We ran RPBE on rescaled PBEsol geometries on a freestanding (110) thin film (t = 1.1 nm) of Ni in Fm-3m (thickness of 9 atomic planes) (remark: not checked against measurements) and found that its formation energy per atom relative to the parent bulk crystal at 0 K is 0.249 eV per atom and its excess energy normalized by the nominal surface area at 0 K is 2.01 J m⁻².
When a freestanding (110) thin film (t = 2.95 nm) of WSi<sub>2</sub> in I4/mmm (thickness of 13 atomic planes) is calculated with DFT (r2SCAN) (remark: not checked against measurements), the formation energy per atom relative to the parent bulk crystal at 0 K is 0.138 eV per atom and the excess energy normalized by the nominal surface area at 0 K is 2.43 J m⁻².
We ran DFT (r2SCAN) on a free-standing [100] NW (diameter 1.02 nm) of TiSi in Pnma (Ti<sub>18</sub>Si<sub>18</sub> per period, 36 atoms in total) (remark: not checked against measurements; magnetic here, unlike the bulk, perhaps spuriously) and found that its formation energy per atom relative to the parent bulk crystal at 0 K is 0.798 eV per atom and its excess energy normalized by the nominal surface area at 0 K is 2.21 J m⁻².
We ran DFT (r2SCAN) on a free-standing [010] NW (diameter 1.05 nm) of IrSi in Pnma (Ir<sub>10</sub>Si<sub>10</sub> per period, 20 atoms in total) (remark: not checked against measurements; magnetic here, unlike the bulk, perhaps spuriously) and found that its formation energy per atom relative to the parent bulk crystal at 0 K is 0.880 eV per atom and its excess energy normalized by the nominal surface area at 0 K is 2.62 J m⁻².
When a freestanding (010) thin film (t = 2.93 nm) of TiSi<sub>2</sub> in Cmcm (21 atomic layers thick, Si surface and Ti subsurface layers on each side, 1.99 Å apart before relaxation) is calculated with RPBE on rescaled r2SCAN geometries (remark: not checked against measurements), the energy ΔE above the bulk crystal at T = 0 K with diamond-phase Si as the reservoir for atoms in excess of stoichiometry is 0.096 eV per atom and the 0 K surface excess energy per nominal area with a diamond-cubic silicon reservoir for off-stoichiometric atoms is 1.56 J m⁻².
When a freestanding (0001) thin film (t = 1.04 nm) of Pt<sub>2</sub>Al<sub>3</sub> in P-3m1 (10 atomic layers thick, Al surface and Pt subsurface layers on each side, 0.97 Å apart before relaxation) is calculated with DFT (r2SCAN) (remark: not checked against measurements), the formation energy per atom relative to the parent bulk crystal at 0 K is 0.309 eV per atom and the excess energy normalized by the nominal surface area at 0 K is 1.61 J m⁻².
When a free-standing [110] NW (diameter 0.81 nm) of Mo<sub>3</sub>Al in Pm-3n (Al<sub>6</sub>Mo<sub>18</sub> per period, 24 atoms in total) is calculated with PBEsol on rescaled r2SCAN geometries (remark: not checked against measurements), the formation energy per atom relative to the parent bulk crystal at 0 K is 1.469 eV per atom and the excess energy normalized by the nominal surface area at 0 K is 3.19 J m⁻².
We ran DFT (r2SCAN) on a free-standing 0.59 nm diameter [100] nanowire of Nb3Al in Pm-3n (8 atoms per repeat, as Al2Nb6) (remark: not checked against measurements; magnetic here, unlike the bulk, perhaps spuriously) and found that its formation energy per atom relative to the parent bulk crystal at 0 K is 1.771 eV per atom and its excess energy normalized by the nominal surface area at 0 K is 2.36 J m⁻².
When a free-standing 0.74 nm thick (10-11) film of VSi2 in P6222 (16 atomic layers, both faces Si-terminated and cut 0.60 Å above the next Si layer) is calculated with PBEsol on rescaled r2SCAN geometries (remark: not checked against measurements), the energy ΔE above the bulk crystal at T = 0 K with diamond-phase Si as the reservoir for atoms in excess of stoichiometry is 0.476 eV per atom and the 0 K surface excess energy per nominal area with a diamond-cubic silicon reservoir for off-stoichiometric atoms is 2.27 J m⁻².
When a free-standing [100] NW (diameter 1.32 nm) of ZrSi<sub>2</sub> in Cmcm (Zr<sub>10</sub>Si<sub>20</sub> per period, 30 atoms in total) is calculated with RPBE on rescaled r2SCAN geometries (remark: not checked against measurements; partly reconstructed from the ideal cut), the formation energy per atom relative to the parent bulk crystal at 0 K is 0.481 eV per atom and the excess energy normalized by the nominal surface area at 0 K is 1.49 J m⁻².
When a freestanding (100) thin film (t = 2.93 nm) of HfN in Fm-3m (thickness of 13 atomic planes) is calculated with DFT (r2SCAN) (remark: not checked against measurements), the formation energy per atom relative to the parent bulk crystal at 0 K is 0.081 eV per atom and the excess energy normalized by the nominal surface area at 0 K is 1.65 J m⁻².
We ran DFT (r2SCAN) on a freestanding (111) thin film (t = 1.78 nm) of OsSi in Pm-3m (21 atomic layers, symmetric Si termination) (remark: not checked against measurements) and found that its energy ΔE above the bulk crystal at T = 0 K with diamond-phase Si as the reservoir for atoms in excess of stoichiometry is 0.131 eV per atom and its 0 K surface excess energy per nominal area with a diamond-cubic silicon reservoir for off-stoichiometric atoms is 1.47 J m⁻².
We ran DFT (r2SCAN) on a freestanding (0001) thin film (t = 0.5 nm) of Cu<sub>2</sub>Al<sub>3</sub> in P-3m1 (5 atomic layers thick, Al surface and Cu subsurface layers on each side, 0.95 Å apart before relaxation) (remark: not checked against measurements) and found that its formation energy per atom relative to the parent bulk crystal at 0 K is 0.477 eV per atom and its excess energy normalized by the nominal surface area at 0 K is 1.31 J m⁻².